Relaxed structures from a DFT study of a free-standing 1.13 nm thick (110) film of CoSi2 (Fm-3m); 6 atomic layers, with 5 H atoms/nm² adsorbed in an ordered layer on the top face

They can include metastable forms, forms that only their symmetry keeps from distorting, and reference structures, such as a clean host or a free molecule. Many lattices were held, and may come from another functional.

A film (6 Co, 1 H and 12 Si atoms), relaxed in PBEsol:
19
Lattice="3.757 0 0 0 5.3132 0 0 0 24.4" pbc="T T F"
Co 1.878 2.673 7.41
Si 3.756 1.357 7.483
Si 0.001 3.987 7.491
Co 0.004 0.019 9.319
Si 1.883 1.351 9.28
Si 1.883 3.992 9.286
Si 0.016 1.349 11.195
Co 1.895 2.667 11.166
Si 0.017 3.988 11.184
Si 1.906 1.344 13.049
Si 1.905 4.004 13.04
Co 0.027 0.005 13.058
Si 0.026 1.357 14.895
Co 1.922 2.684 14.93
Si 0.04 4.044 14.979
Co 0.068 0.133 16.838
Si 1.927 1.391 16.77
Si 1.901 4.057 16.765
H 3.267 1.31 17.806

A film (6 Co, 1 H and 12 Si atoms), relaxed in PBEsol:
19
Lattice="3.757 0 0 0 5.3132 0 0 0 24.4" pbc="T T F"
Co 1.844 2.661 7.487
Si 3.723 1.352 7.56
Si 3.723 3.971 7.561
Co 3.721 0.005 9.392
Si 1.842 1.34 9.356
Si 1.842 3.983 9.356
Co 1.834 2.662 11.237
Si 3.715 1.347 11.257
Si 3.715 3.977 11.257
Co 3.713 0.005 13.12
Si 1.842 1.339 13.12
Si 1.842 3.984 13.121
Si 3.735 1.288 15.004
Co 1.846 2.661 15.019
Si 3.734 4.034 15.003
H 0.954 2.664 16.22
Co 0.231 0.004 16.886
Si 2.13 1.341 16.999
Si 2.131 3.979 17.001

A film (6 Co, 1 H and 12 Si atoms), relaxed in PBEsol:
19
Lattice="3.757 0 0 0 5.3132 0 0 0 24.4" pbc="T T F"
Co 1.872 2.611 7.501
Si 3.75 1.293 7.587
Si 3.751 3.927 7.582
Si 1.872 1.286 9.374
Si 1.872 3.924 9.379
Co 3.751 5.263 9.42
Si 3.751 1.278 11.294
Co 1.873 2.597 11.251
Si 3.751 3.915 11.285
Si 1.873 1.253 13.134
Si 1.873 3.922 13.142
Co 3.752 5.243 13.163
Co 1.874 2.579 14.987
Si 3.753 3.902 15.049
Si 3.753 1.257 15.054
Si 1.875 1.262 16.851
Si 1.875 3.89 16.851
Co 3.753 5.232 16.899
H 1.876 2.573 17.974

A film (6 Co, 1 H and 12 Si atoms), relaxed in r2SCAN:
19
Lattice="3.757 0 0 0 5.3132 0 0 0 24.4" pbc="T T F"
Co 1.878 2.644 7.484
Si 0 1.314 7.568
Si 3.756 3.968 7.572
Si 1.878 1.316 9.354
Si 1.878 3.953 9.368
Co 3.757 5.296 9.408
Co 1.879 2.621 11.248
Si 0.002 1.301 11.288
Si 3.756 3.947 11.269
Si 1.877 1.299 13.135
Si 1.879 3.951 13.126
Co 0 5.269 13.151
Si 0.007 1.303 14.987
Co 1.865 2.632 15.018
Si 3.746 3.992 15.072
Si 1.865 1.331 16.849
Co 3.725 0.078 16.932
Si 1.896 3.997 16.855
H 0.575 1.241 17.894

A film (6 Co, 1 H and 12 Si atoms), relaxed in PBEsol:
19
Lattice="3.757 0 0 0 5.3132 0 0 0 24.4" pbc="T T F"
Co 1.886 2.681 7.504
Si 0.008 1.365 7.576
Si 0.008 3.997 7.576
Co 0.008 0.024 9.405
Si 1.886 1.361 9.374
Si 1.886 4.001 9.374
Si 0.008 1.365 11.27
Co 1.886 2.681 11.263
Si 0.008 3.997 11.27
Co 0.008 0.024 13.121
Si 1.886 1.345 13.135
Si 1.886 4.017 13.135
Si 0.008 1.341 15.01
Co 1.886 2.681 15.035
Si 0.008 4.021 15.01
Si 1.886 1.285 16.821
Si 1.886 4.077 16.821
Co 0.008 0.024 16.906
H 0.008 0.024 18.409

A film (6 Co, 1 H and 12 Si atoms), relaxed in r2SCAN:
19
Lattice="3.757 0 0 0 5.3132 0 0 0 24.4" pbc="T T F"
Co 1.886 2.681 7.489
Si 0.008 1.361 7.579
Si 0.008 4.001 7.579
Co 0.008 0.024 9.401
Si 1.886 1.363 9.368
Si 1.886 3.999 9.368
Si 0.008 1.359 11.273
Co 1.886 2.681 11.26
Si 0.008 4.003 11.273
Co 0.008 0.024 13.126
Si 1.886 1.35 13.134
Si 1.886 4.012 13.134
Si 0.008 1.341 15.017
Co 1.886 2.681 15.041
Si 0.008 4.021 15.017
Si 1.886 1.276 16.815
Si 1.886 4.086 16.815
Co 0.008 0.024 16.914
H 0.008 0.024 18.411
